DFT results

Compound & Space group & Theory & Remark & Alloy formation energy referenced to the Pm$\bar{3}$n phases of tungsten and tantalum [meV atom⁻¹] \\
\hline
W$_5$Ta$_3$ & R32, No. 155 & HSE06 hybrid DFT & doubtful: it includes the strain energy of another functional's geometry & -29.97 \\